DFT results

Q: What does HSE06+D3(BJ) give for a free-standing 2D crystal of NpO$_{2}$F$_{2}$ (neptunyl difluoride) in #166 (2 layers thick) (remark: doubtful)?
A: The mean electron effective mass is 6.69 m_e.

Q: What does HSE06 give for bcc vanadium metal?
A: The density of states within about 0.4 eV of the Fermi level is 1.272 states/eV per atom.